Calculations on orthorhombic Hf3ZrCN3 (space group Immm) with r²SCAN yield a volume of 12 Å³/atom.
With PBEsol+SOC, we obtain for cubic LiAg (space group Fd-3m) an average DOS within approximately ±0.2 eV of the Fermi level of 0.336 states/eV per atom.
Calculations on hexagonal Au5Cu (space group P-62m) (using the Au5Ag cell parameters) with r²SCAN yield a ρab (phonon-limited, 300 K) of 6.143 micro-ohm cm, a phonon-limited resistivity along the c axis at 300 K of 7.306 micro-ohm cm, a λe-ph of 0.366 and a mean free path of electrons at 300 K of 14.90 nm.
Calculations on Sc2Te3 (space group R-3c) with PBEsol yield a Voigt–Reuss–Hill shear modulus of 24.50 GPa, an aggregate Young's modulus Y (VRH) of 63.49 GPa, an elastic constant C11 of 76.11 GPa, an elastic constant C12 of 32.98 GPa and an elastic constant C13 of 41.09 GPa.